compound; system; theory; remark; passivation reaction energy (negative if exothermic) exchanging atoms with Cl2 molecules and O2 molecules (Fermi level at mid-gap of monolayer MoS2) [eV]
an O dangling bond (backed by two Hf) with Cl in place of the O near the interface of amorphous HfO2 on monolayer MoS2; 1.2 Å into the amorphous HfO2 from interface 2; HISS; "one site in one model; not checked against measurements"; -0.14